DFT results

At the DFT-r2SCAN level, a (0001)-oriented Co₃Al₄ surface (R3̄m, no. 166) (film thickness 6.4 Å) shows an average nearest-neighbour interatomic distance of 2.391 Å, a film thickness measured between the outermost atomic centers of 4.794 Å and a smallest interatomic separation of 2.386 Å. According to DFT-PBEsol, a (101̄0)-oriented La₂Fe₃ surface (P3̄m1, no. 164) (film thickness 3.5 Å) has an average nearest-neighbour interatomic distance of 2.385 Å, a film thickness measured between the outermost atomic centers of 2.511 Å and a smallest interatomic separation of 2.377 Å. According to DFT-PBEsol, a (112̄0)-oriented Mn₃Fe₅ surface (R3̄m, no. 166) (film thickness 4.8 Å) (remark: doubtful) has an average nearest-neighbour interatomic distance of 2.338 Å, a film thickness measured between the outermost atomic centers of 4.107 Å and a smallest interatomic separation of 2.315 Å. According to DFT-PBEsol, the (100) surface of Fe3RhPd2 (Cmmm) (3.8 Å film) has an average nearest-neighbour interatomic distance of 2.522 Å, a film thickness measured between the outermost atomic centers of 2.149 Å and a smallest interatomic separation of 2.490 Å. According to DFT-r2SCAN, a (110)-oriented CaMgAu₂ surface (P4/mmm, no. 123) (film thickness 12.1 Å) has an average nearest-neighbour interatomic distance of 2.865 Å, a film thickness measured between the outermost atomic centers of 10.18 Å and a smallest interatomic separation of 2.780 Å. At the DFT-r2SCAN level, a (001)-oriented Li₂AuSn₂ surface (I4₁/amd, no. 141) (film thickness 4.9 Å) shows an average nearest-neighbour interatomic distance of 2.716 Å, a film thickness measured between the outermost atomic centers of 3.220 Å and a smallest interatomic separation of 2.660 Å. According to r2SCAN+D3(BJ), a two-dimensional (2D) nanosheet of In₂Ga₂Se₅Te (Cm, no. 8) (1 layer thick) has an average nearest-neighbour interatomic distance of 2.487 Å, a distance between the outermost atomic planes of 6.777 Å, an a-axis lattice constant of 3.992 Å and a lattice parameter b of 6.843 Å. According to DFT-PBEsol, a (100) slab of La₃Pd (t ≈ 7 Å, outermost La atoms replaced with Sm) has an average nearest-neighbour interatomic distance of 2.883 Å, a distance between the outermost atomic planes of 6.723 Å and a distance from a substituted site to the nearest host atom in the film of 2.873 Å.